hexagonal Ti4CuGaN2 (P-6m2) by r2SCAN → Re(ε) at 633 nm 2.7, optical dielectric constant (imaginary part, 633 nm) 19
Ba6Y2Al4O15 (P2/c) by r2SCAN → energy separation between the two highest valence bands 0.00 eV
orthorhombic Ba2YInSe5 (Cmc21) by r2SCAN+rVV10 → electric field gradient (EFG) V_zz at yttrium nuclei 1.76 ×10²¹ V/m², Y quadrupolar asymmetry parameter η_Q 0.51, electric field gradient (EFG) V_zz at indium nuclei 10.0 ×10²¹ V/m², In quadrupolar asymmetry parameter η_Q 0.86, In quadrupolar coupling magnitude 187 MHz, highest ν_NQR(In) 29.2 MHz
rhombohedral HgGa4Sb4Te (R3m) by r2SCAN+rVV10 shifted to the HSE06 gap → calculated absorption onset relative to the band gap 0.13 eV, threshold energy for direct absorption of 10 per micrometer 1.83 eV, coefficient of direct absorption for 589 nm light 28 per μm, limiting efficiency of a 0.5-micrometre-thick solar cell based on the direct absorption spectrum 16.3 %
orthorhombic CaY3S4 (Pmmm) by r2SCAN → Re(ε) at 633 nm -5.5, optical dielectric constant (imaginary part, 633 nm) 2.3
monoclinic BiHgI (C2/m) by r2SCAN+rVV10 → electron effective mass for density of states calculations 0.15 m0, effective conduction band density of states (300 K) 1.4e+18 cm^-3, E_CB2 − E_CB1 1.09 eV, hole effective mass m_h* 0.71 m0, hole density-of-states effective mass 0.98 m0, effective DOS N_v (T = 300 K) 2.5e+19 cm^-3
tetragonal Ca2Pd3Sb4 (I4/mmm) by r2SCAN → product of resistivity and electron mean free path along the least favourable axis 83.2 ×10⁻¹⁶ Ω m²
monoclinic MnFe (C2/m) by r2SCAN → volume 13.0 Å3/atom